diamond cubic elemental silicon, substitutional Al neighboring substitutional Au, charge +1, spin 1/2, about Cs symmetry, nucleus: Si with 3 Si at 2.34 to 2.36 Å and 1 Al at 2.42 Å, 6.13 Å from the atom with the most spin / PBEsol on HSE06 geometries (remark: the isotropic part lacks core polarization) / Fermi-contact hyperfine coupling a for silicon-29 -14.4 MHz / anisotropic ²⁹Si hyperfine constant b (A∥ = a + 2b) -5.50 MHz